First-principles data

When Fm-3m NbN(100) on I4/mmm Ca4Sb2O(001) is calculated with r2SCAN+rVV10, the minimum atom–atom distance between film and substrate is 2.44 Å and the interface dipole potential is 0.357 eV. We ran HSE06 with spin–orbit coupling on the InAs₀.₃₇₅Sb₀.₆₂₅/In₀.₆₂₅Al₀.₃₁₂₅Ga₀.₀₆₂₅Sb heterojunction (substrate: InAs₀.₃₇₅Sb₀.₆₂₅(001)) (remark: a layer has next to no gap) and found that its conduction band offset Ec(second layer) − Ec(first layer) is 0.705 eV, its valence band offset Ev(first layer) − Ev(second layer) is -0.0298 eV, its calculated bandgap of the first layer is -0.0267 eV and its calculated bandgap of the second layer is 0.648 eV. We ran r2SCAN+rVV10 with HSE06 band edges on the 1L-ZrSe₃/VS₂ interface (remark: this method failed a lab check: a barrier's change between two contacts, against spectra) and found that its Ec − EF at the interface is 0.964 eV and its EF − Ev at the interface is 0.260 eV. When intermetallic Na₃Pd in Fm3̄m, no. 225 is calculated with DFT-r2SCAN, the bulk modulus is 22 GPa. When the orthorhombic CaZrO₃(010)/cubic GeTe(110) heterojunction is calculated with r2SCAN+rVV10 with HSE06 band edges, the valence band offset Ev(film) − Ev(substrate) is -3.73 eV and the conduction band offset Ec(film) − Ec(substrate) is 1.62 eV. When cubic ZrN(100)/cubic InP(110) is calculated with r2SCAN+rVV10 with HSE06 band edges (remark: this method failed a lab check: a barrier's change between two metals on one substrate), the Ec − EF at the interface is 0.491 eV and the EF − Ev at the interface is 0.891 eV. When the InAs₀.₈₇₅P₀.₁₂₅/InAs₀.₅₆₂₅P₀.₄₃₇₅ heterojunction (substrate: InAs(001)) is calculated with HSE06 with spin–orbit coupling, the conduction band offset Ec(second layer) − Ec(first layer) is 0.141 eV, the valence band offset Ev(first layer) − Ev(second layer) is 0.0848 eV, the calculated bandgap of the first layer is 0.382 eV and the calculated bandgap of the second layer is 0.607 eV. We ran r2SCAN+rVV10 on Pa-3 RuS2(100) on Fd-3m ZnGa2O4(100) and found that its minimum atom–atom distance between film and substrate is 2.06 Å and its interface dipole potential is -1.06 eV. When trigonal CaZn₂As₂(0001) with a cubic GeTe(100) overlayer, fit 2 is calculated with r2SCAN+rVV10, the work of separation W_sep is 0.533 J m⁻², the minimum atom–atom distance between film and substrate is 2.75 Å and the interface dipole potential is -0.0101 eV. We ran r2SCAN with HSE06 band edges on AlPb on amorphous HfO2 (remark: a learned potential made the glass; doubtful) and found that its EF − Ev at the interface is 4.23 eV. When Cd₂TeSe in P4̄m2, no. 115 is calculated with r2SCAN+rVV10, the highest hole effective mass in any crystal direction is 0.70 m_e, the splitting between the top two valence bands at the VBM is 0.00 eV, the minimum VB1–VB2 splitting over states near the VBM is 0.00 eV and the splitting between the spin-up and spin-down valence band maxima is 0.00 eV. We ran r2SCAN+rVV10 with HSE06 band edges on F-43m CdTe(110) on F-43m ScPtSb(110) and found that its valence band offset Ev(film) − Ev(substrate) is -1.54 eV and its conduction band offset Ec(film) − Ec(substrate) is -1.03 eV.